Calculated properties

Formula & Space group & Case & Functional & Remark & Isotropic HFCC for ¹³C [MHz] & b(¹³C) (where A∥ = a + 2b) [MHz] \\
\hline
4H-SiC & #186 & B–O complex (B$_{Si}$–O$_{C}$), 4H polytype, charge 0, spin 1/2, on the hexagonal site of C and the quasi-cubic site of Si, about Cs symmetry, nucleus: C with 4 Si at 1.88 to 1.90 Å, 4.4 Å from the atom with the most spin, mean of 2 alike & r²SCAN on HSE06 geometries & in a test radical the isotropic part was over 25% off the all-electron value & 25.1 & 0.89 \\